| compound | system | theory | smallest eigenvalue of the on-site force-constant matrix of Al [eV/Å²] | intermediate principal on-site spring constant k<sub>mid</sub> of aluminum [eV/Å²] | Al self-force constant along the stiffest principal axis [eV/Å²] |
|---|---|---|---|---|---|
| rutile GeO<sub>2</sub> | Al interstitial defect (Al<sub>i</sub>), defect charge of +3 | HSE | 11.1 | 22.0 | 49.4 |